Calculated properties

L12 ZrPt3 [Pm-3m] was studied in PET-MAD-S 1.6 (machine-learned potential), where its formation energy equals -1.10 eV/atom. In the lab, ZrPt3 (P63/mmc) shows a formation enthalpy of -552 kJ/mol (298 K).
Within PET-OMat-S (machine-learned potential), MnRu2As [Fm-3m] is found to have a formation energy of -0.11 eV/atom.
Within PET-OMat-S (machine-learned potential), monoclinic intermetallic CuAuAgZn4 [P2/m] is found to have a formation energy of -0.09 eV/atom.
tetragonal intermetallic Ca2MgCu4 [I4/mcm] was studied in DFT-PBEsol, where its formation energy equals -0.03 eV/atom.
Within r2SCAN+rVV10, tetragonal intermetallic Mg12RhIn3 [P4/mmm] (remark: doubtful: it includes the strain energy of another functional's geometry) is found to have a formation energy of -0.14 eV/atom.
triclinic Sc5SeS5 [P-1] was studied in PET-OMat-S (machine-learned potential), where its formation energy equals -1.87 eV/atom.
Ga4Al2As5P [C222] was studied in DFT-PBEsol, where its formation energy equals -0.37 eV/atom.
Within DFT-PBEsol, monoclinic zirconium zinc sulfide Zr4Zn2S [C2/m] is found to have a formation energy of -0.68 eV/atom.
Within PET-OMat-S (machine-learned potential), rhombohedral BeZn4S3Te2 [R3m] is found to have a formation energy of -0.57 eV/atom.
Within r2SCAN+SOC, orthorhombic intermetallic La3In5 [Cmcm] is found to have a formation energy of -0.69 eV/atom.
Within r2SCAN+rVV10, rhombohedral vanadium gallium oxide VGaO2 [R-3m] is found to have a formation energy of -1.93 eV/atom.
cubic molybdenum arsenide Mo3As [Pm-3n] was studied in RPA@r2SCAN, where its formation energy equals -0.05 eV/atom.
Sc3Ir2Zn [P4/mmm] was studied in DFT-HSE06 (remark: doubtful: it includes the strain energy of another functional's geometry), where its formation energy equals -0.97 eV/atom.
monoclinic Ta4Pt4SiGe3 [Cm] was studied in DFT-PBEsol, where its formation energy equals -0.45 eV/atom.
GaAlNP [Pmn21] was studied in DFT-r2SCAN, where its formation energy equals -0.55 eV/atom.
orthorhombic intermetallic MnPt4Zn3 [Pmmm] was studied in r2SCAN+rVV10, where its formation energy equals -0.65 eV/atom.